P on W's site in amorphous WN (mean over sites) was studied in PBEsol on r2SCAN geometries (remark: not checked against measurements; a learned potential made the glass; some hops don't start from their lowest state; sites were chosen for an easy hop of the host's atom), where its vacancy exchange barrier with a neighboring W vacancy equals 0.72 eV. Within PBEsol on r2SCAN geometries, substitutional tantalum on an tungsten site in a-W4N (mean across local environments, one per site) (remark: not checked against measurements; a learned potential made the glass; sites were chosen for an easy hop of the host's atom) is found to have a vacancy exchange barrier with a neighboring W vacancy of 0.51 eV. substitutional aluminum on an tungsten site in a-WN (mean across local environments, one per site) was studied in DFT (r2SCAN) (remark: not checked against measurements; a learned potential made the glass; only 2 sites gave a value; sites were chosen for an easy hop of the host's atom), where its vacancy exchange barrier with a neighboring W vacancy equals 0.38 eV. Within PBEsol on r2SCAN geometries, substitutional silver on an tungsten site in a-WN (mean across local environments, one per site) (remark: not checked against measurements; a learned potential made the glass; only 2 sites gave a value; sites were chosen for an easy hop of the host's atom) is found to have a vacancy exchange barrier with a neighboring W vacancy of 0.08 eV.